Computed values

Formula; Space group; Functional; Remark; Magnetic moment [μB/atom]
CoFeO(AsO4); C2/c; r2SCAN+U; -; 0.00
orthorhombic OsReO4; Cmmm; r²SCAN; -; 0.17
monoclinic PH4Cl5; Cm; r2SCAN+D4; -; 0.00
triclinic RbRu3O6; P-1; r2SCAN+rVV10; -; 0.00
monoclinic RbFeCr2O8; C2/m; r2SCAN+U; -; 0.00
cubic Hf6Os8Be15; Fm-3m; r²SCAN; -; 0.00
hexagonal La5IrPb3; P63/mcm; r²SCAN; -; 0.00
Rb9Mn2Se4Br5; I4/mmm; r2SCAN+rVV10; -; 0.00
KPaF6; Cmme; r2SCAN+rVV10; -; 0.00
cubic Ni4Zn5Sb4; P-43m; r²SCAN; -; 0.00
cubic Ce3Ni6Si2; Im-3m; r²SCAN; the magnetic order is undecided; 0.27
orthorhombic Li3NbS4; Pmn21; r²SCAN; -; 0.00